β-phase Si3N4(0001) covered by 6.0 OH and 6.0 NH per nm², reaction O-H* + Ru(PhEt)(Et-chd) → O-Ru(Et-chd)(PhEt·H)* (Ru(PhEt)(Et-chd) = (1-ethyl-1,4-cyclohexadiene)(ethylbenzene)ruthenium), 1.50 nm² surface unit cell / r2SCAN+rVV10 (remark: the slab has a lower form) / newly formed H-C bond length in the product: 1.09 angstrom / newly formed Ru-O bond length in the product: 2.30 angstrom
amorphous SiO2 with 4.1 OH per nm², carrying the product of Ru(chd)(CO)3 → Ru(chd)(CO)2* + CO, reaction Ru(chd)(CO)2* + H2 → RuH(CO)2(chd·H)*, 1.45 nm² surface unit cell / r2SCAN+rVV10 (remark: one patch of a glass that a learned potential made; the precursor's own reaction is doubtful; the slab has a lower form) / newly formed H-C bond length in the product: 1.09 angstrom / newly formed Ru-H bond length in the product: 1.65 angstrom